First-principles data

Crystal	Symmetry	System	Functional	Result
2H-LiNbSe2	P63/mmc, no. 194	temperature: 300	Boltzmann equation in r2SCAN+D4	r2SCAN BTE lattice thermal conductivity at 300 K, averaged over x, y and z 9.60 W/m·K; lattice thermal conductivity along the least conductive direction at 300 K (BTE, r2SCAN) 2.77 W/m·K; fraction of the phonon thermal conductivity carried by interband tunneling at 300 K (r2SCAN BTE) 1 %
trigonal Cs2K4WO6	P-3m1, no. 164	-	DFT-HSE06	calculated band gap Eg 3.16 eV